formula  symmetry  method  result  experimental value
AsB₄Ga₂Sb₅  Pmm2  r2SCAN meta-GGA  unit-cell parameter a 3.838 Å; lattice constant b 11.62 Å; cell parameter along the c axis 5.528 Å; crystal density 5.836 g/cm^3; mean nearest-neighbour distance 2.307 Å; average distance d_avg from B to the 4 nearest atoms 2.306 Å  -
EuCoGe3  I4mm  DFT (PBEsol)  unit-cell parameter a 4.242 Å; cell parameter along the c axis 9.771 Å; crystal density 8.098 g/cm^3; mean nearest-neighbour distance 2.436 Å; minimum atomic pair distance r_min 2.244 Å  a = 4.345, c = 9.953 Å (BaNiSn3 type)